Calculated properties

When the [Hf(C2H5NO2)(OH)2(H2O)3]²⁺ complex in water (distorted pentagonal bipyramidal, singlet, ligand bound by 2 carboxyl O, protonated at amine N; ligand, in any protonation state: glycinate) is calculated with B3LYP-D4/C-PCM with no outer waters, the shortest bond length from Hf to the ligand's carboxyl O is 2.320 Å, the longest bond length from Hf to the ligand's carboxyl O is 2.346 Å, the shortest bond length from Hf to hydroxide is 1.930 Å, the longest bond length from Hf to hydroxide is 2.002 Å, the shortest bond length from Hf to water is 2.238 Å and the longest bond length from Hf to water is 2.282 Å.